Task: estimate the r2SCAN+D4 result for Ag1 Bi1 In1 (100) [Immm, no. 71] (8.3 Å thick).
Answer: work function 4.14 eV

Task: estimate the DFT (r2SCAN) result for Fe1 Ge1 Ni1 [P-62m, no. 189].
Answer: volume 12.6 Å³ per atom